Computed values

compound	space group	case	theory	remark	migration barrier for interstitial H in all three directions [eV]
PrPaO4	I41/amd	ion: H, by: interstitial, directions: 3	r2SCAN (on a learned potential's structures, which DFT didn't relax again where its forces were small, with any size correction from that potential's own relaxations)	-	0.11
Ac₄FeAl₃O₁₂	Im3̄m	ion: H, by: interstitial, directions: 3	r2SCAN+U (on a learned potential's structures, which DFT didn't relax again where its forces were small, with any size correction from that potential's own relaxations)	here with no correction for the supercell's size	0.22